DFT results

crystal & symmetry & system & theory & κ$_{lat}$ (a axis) [W m-1 K-1] & κ$_{ph}$ ∥ b [W m-1 K-1] & c-axis lattice thermal conductivity [W m-1 K-1] \\
\hline
tetragonal Ca1 Mg6 O8 Zn1 & P4/mmm, No. 123 & 600 K & r²SCAN & 5.2 & 5.2 & 3.9 \\